Computed values

According to LAK, TiTaMo2 [Pmmm] (remark: doubtful: it includes the strain energy of another functional's geometry) has a formation energy from the elements of 0.02 eV/atom.

According to r2SCAN+D3(BJ), W2Re2S7Se [Pm] has a volume per atom of 18.1 Å3/atom.

According to GGA-PBEsol, ordered NiGe0.5Si0.5 [P2_1] (+1% isotropic strain within the (001) plane) has a volume per atom of 12.0 Å3/atom.

At the PET-OMat-S (machine-learned potential) level, Mn5Fe5B4Si2 [Cm] shows a lowest zone-center optical phonon frequency (negative if imaginary) of 169.8 1/cm.

According to GGA-PBE, GaAl2P2As [Imm2] ([001]–[100] shear strain: +3%) has an elastic strain energy of 3.601 meV per atom and a shear stress of 1.760 GPa.

According to GGA-PBE, Ag2P2Te3S3 [Cm] has a formation energy from the elements of 0.00 eV/atom.

At the PET-OMat-S (machine-learned potential) level, Al4As3 [R-3m] shows a volume per atom of 19.2 Å3/atom.

According to rev-vdW-DF2, Co3Ni2Ru [P-3m1] has an electronic density of states near the Fermi level (within about 0.2 eV) of 1.327 states/eV per atom, a spin polarisation of the electronic states near the Fermi level of -44.59 % and a highest spin moment of any atom of 1.658 μB.

At the PBEsol+D3 level, In2Ga2SSe3 [P3m1] shows a volume per atom of 25.7 Å3/atom.

At the SCAN level, Li2MnO2 [P-3m1] shows a net magnetic moment μ of 1.00 μB/atom.

At the SevenNet-l3i5 (machine-learned potential) level, CaPd2Si2 [I4/mmm] (remark: without LO-TO splitting) shows a highest-frequency Γ mode without LO–TO splitting of 378 1/cm.

At the GGA-PBEsol level, AlBNP [R3m] shows an a of 3.159 Å, a unit cell dimension c of 15.89 Å, a ρ_calc of 3.003 g/cm3 and a ⟨dNN⟩ of 1.766 Å.